| Formula | Space group | Functional | Mean net atomic charge of Y from Bader analysis [e] | Mean net atomic charge of Bi from Bader analysis [e] | Mean net atomic charge of O from Bader analysis [e] | Mean net atomic charge of Se from Bader analysis [e] |
|---|---|---|---|---|---|---|
| YBiO₂Se | P2₁/m, no. 11 | r²SCAN | 2.16 | 1.79 | -1.34 | -1.27 |